Q: What does r2SCAN+D3(BJ)-ATM give for MgAl11N8As4 [Cm] (small pair separation)?
A: The density of states within about 0.4 eV of the Fermi level is 0.080 states/eV per atom and the interaction energy of the pair (negative for attraction) is 1.003 eV.

Task: estimate the hybrid DFT (HSE06) result for a Mo_Pd^0 center in MoPd4 [I4/m] (periodic cell with 30 atoms).
Answer: density of states within about 0.4 eV of the Fermi level 0.573 states/eV per atom

Q: What does BEEF-vdW give for a Fe_V center (next to 8 Ni and 4 V) in V3Ni5 [Pbam] (1/12 substitution) (remark: doubtful: the average over energy may be far from the value at the Fermi level itself, and can even change the other way)?
A: The density of states within about 0.4 eV of the Fermi level is 1.030 states/eV per atom.

Task: estimate the DFT-PBEsol result for a neutral Al vacancy in Pt2Cu2Al [R-3m] (35-atom cell).
Answer: density of states within about 0.4 eV of the Fermi level 0.571 states/eV per atom

Task: estimate the DFT-PBEsol result for a neutral Al-on-Hf antisite (site 1 of 2) in Hf4AlC2Te [P-6m2] (32-atom cell).
Answer: density of states within about 0.4 eV of the Fermi level 0.295 states/eV per atom

Task: estimate the HSEsol result for a v_Sr^0 center (next to 4 Sn and 12 Zn) in Sr2Zn5Sn3 [P4mm] (periodic cell with 30 atoms).
Answer: density of states within about 0.4 eV of the Fermi level 0.261 states/eV per atom

Q: What does HSE06+D3(BJ) give for a Ga_Zn center in Cu2ZnSnO4 [Pmm2] (1/4 substitution) (remark: doubtful: the run may have ended in a false, metastable or unconverged electronic or spin state)?
A: The density of states within about 0.4 eV of the Fermi level is 0.064 states/eV per atom and the spin polarisation near the Fermi level is -91.06 %.

Task: estimate the hybrid DFT (HSE06) result for Ca2FeIrO6 [C2/m] (remark: not the ground state).
Answer: density of states within about 0.4 eV of the Fermi level 0.061 states/eV per atom, spin polarisation near the Fermi level -40.12 % and largest spin moment on one atom 4.112 μB

Task: estimate the DFT (r2SCAN) result for a Ta_Ir^0 center in Ta7Ir [Pm-3] (periodic cell with 32 atoms).
Answer: density of states within about 0.4 eV of the Fermi level 0.863 states/eV per atom

Task: estimate the GAM result for a v_Ca^0 center in CaYZn4 [Immm] (periodic cell with 24 atoms).
Answer: density of states within about 0.4 eV of the Fermi level 0.699 states/eV per atom

Task: estimate the WC result for Ti3AuAl2 [P4/mmm].
Answer: density of states within about 0.4 eV of the Fermi level 0.918 states/eV per atom

Q: What does r2SCAN+D3(BJ)-ATM give for a neutral N vacancy in TiMoCN [P63mc] (32-atom cell)?
A: The density of states within about 0.4 eV of the Fermi level is 0.371 states/eV per atom, the spin polarisation near the Fermi level is 10.00 %, the net spin moment of the cell is 8.237 μB and the largest spin moment on one atom is 0.523 μB.